DFT results

Q: What does ωB97M-V/SMD//B3LYP-D4 give for the second transition state in the aqueous cleavage of the Si-O bond of Si(C2H5)(OH)2-OSiH3 (a cluster model of a low-k film or a silane's monolayer) by HF (3 further explicit waters, etchant at 1 mol/L, associative path; at this point: H transfer)?
A: The Si-O Wiberg bond order (bond to the leaving group) is 0.41, the intrinsic atomic orbital charge on the central Si is 1.82 e and the intrinsic atomic orbital charge on the leaving O is -0.93 e.

Task: estimate the ωB97M-V/SMD//B3LYP-D4 result for the first transition state in the aqueous cleavage of the Si-O bond of SiH2(SiH3)-OH (a cluster model of silicon) by HF2⁻ (3 further explicit waters, etchant at 1 mol/L, associative path; at this point: Si-F forms).
Answer: Si-O Wiberg bond order (bond to the leaving group) 0.70, intrinsic atomic orbital charge on the central Si 0.88 e, intrinsic atomic orbital charge on the leaving O -0.87 e and Si-F Wiberg bond order (forming bond) 0.11

Q: What does ωB97M-V/SMD//B3LYP-D4 give for the intermediate in the aqueous cleavage of the Si-O bond of Si(CH2NH2)(OH)2-OSiH3 (a cluster model of a low-k film or a silane's monolayer) by HF (3 further explicit waters, etchant at 1 mol/L, associative path; at this point: adduct)?
A: The Si-O Wiberg bond order (bond to the leaving group) is 0.51, the intrinsic atomic orbital charge on the central Si is 1.82 e, the intrinsic atomic orbital charge on the leaving O is -1.03 e and the Si-F Wiberg bond order (new bond) is 0.46.

Task: estimate the ωB97M-V/SMD//B3LYP-D4 result for the second intermediate in the aqueous cleavage of the Si-O bond of Si(NHSiH3)(OSiH3)(OH)-OSiH3 (a cluster model of silicon oxynitride) by acid hydrolysis with H3O⁺ (3 further explicit waters, etchant at 1 mol/L, associative path; at this point: adduct).
Answer: Si-O Wiberg bond order (bond to the leaving group) 0.61, intrinsic atomic orbital charge on the central Si 1.86 e and intrinsic atomic orbital charge on the leaving O -1.02 e